interstitial H near the interface of SiO2 on relaxed Si0.25Ge0.75(001), 5.7 Å inside a-SiO₂ from interface 2, coordinated by 1 O (q = +1) or 1 Si (q = -1); TASK (remark: one site in one model; shallow levels aren't counted; its depth differs with its charge); charge state stable throughout the band gap of Si₀.₂₅Ge₀.₇₅: -1 e